First-principles data

A surface O atom (bonded to 4 Al; level with the adsorbate-free surface's top heavy atom) beside reacted SiI4 (split into I3Si (on Al and O) and I (on Al)) on clean α-Al2O3(0001) (coverage 0.73 per nm²) was studied in r2SCAN on r2SCAN+rVV10 geometries (remark: other products may be lower), where its Bader charge of O (ground state) equals -1.69 e and its Bader charge of O (with the core hole, counting its charge) equals -0.98 e.